the aqueous species Zr(C2H4NO2)(OH)(H2O)4²⁺ (pentagonal bipyramidal, singlet, ligand bound by 1 O on N and 1 carbonyl O, protonated at amide N; ligand, in any protonation state: acetohydroxamate) was studied in ωB97M-V/SMD//B3LYP-D4 with no outer waters, where its intrinsic atomic orbital charge on Zr equals 1.76 e, its intrinsic atomic orbital charge on the acetohydroxamate ligand equals -0.26 e, its mean intrinsic atomic orbital charge per water ligand equals 0.21 e, its intrinsic atomic orbital charge on the hydroxide ligand equals -0.35 e and its intrinsic atomic orbital charge on the most positive H equals 0.448 e.